First-principles data

Within optB86b-vdW, a parallel bilayer of MoSe2 sliding from AbA BcB to AbA CaC stacking (at -2% biaxial strain, sites lettered from the bottom, anions in capitals) (remark: not checked against measurements; sensitive to the choice of valence shells) is found to have an E_b of 25.03 meV Å⁻², a potential energy barrier for sliding one layer over the other of 15.16 meV per unit cell, an interlayer slip barrier per unit interface area of 1.683 meV Å⁻² and a peak interlayer shear stress τ_max of 458 MPa.

Within r²SCAN, an O atom (neighbours Ga at 1.88 Å (which has 4 O), Ga at 1.92 Å (3 O), Ga at 1.96 Å (5 O); 2.39 Å from the defect) at an O vacancy (charge +1; the missing O was bonded to 1 In and 2 Ga; nearest metals Ga at 1.5 Å, Ga at 2.5 Å, In at 2.6 Å, In at 3.4 Å and Ga at 3.6 Å) in non-crystalline In-Ga oxide of metal composition In:Ga = 1:5 (remark: not checked against measurements; a learned potential made the glass; this form is never the stable one in HSE06) is found to have an A_iso(¹⁷O) of -82.0 MHz, a smallest-magnitude principal value of the ¹⁷O hyperfine tensor of -71.0 MHz, an intermediate-magnitude principal value of the ¹⁷O hyperfine tensor of -72.0 MHz and a ¹⁷O hyperfine coupling A_zz (largest-magnitude principal value) of -103 MHz.

bond scission in adsorbed CH3CCHC yielding CH2CCHC* + H* on the Ni/Si termination of NiSi(010) (Miller indices for b < a < c) was studied in optB88-vdW//rev-vdW-DF2 (remark: not checked against measurements), where its reaction energy E_rxn, non-interacting separate adsorbates equals 0.24 eV.

An Er(Si) center in silicon (Si) (off-centre Er configuration with q = -1, phonon–electron scattering omitted) was studied in r2SCAN + T-matrix and Boltzmann transport (remark: this method missed its lab check on dopants that give free carriers; rough, as an atom is too loosely held to be harmonic), where its κ_ph (T = 300 K, n_def = 1 × 10¹⁷ cm⁻³) equals 156 W m⁻¹ K⁻¹, its lattice thermal conductivity at 300 K for a defect concentration of 1 × 10¹⁸ cm⁻³ equals 138 W m⁻¹ K⁻¹, its phonon thermal conductivity at 300 K and a defect density of 1 × 10¹⁹ cm⁻³ equals 95.1 W m⁻¹ K⁻¹ and its κ_latt(300 K) at a defect concentration of 1×10²⁰ cm⁻³ equals 34.3 W m⁻¹ K⁻¹.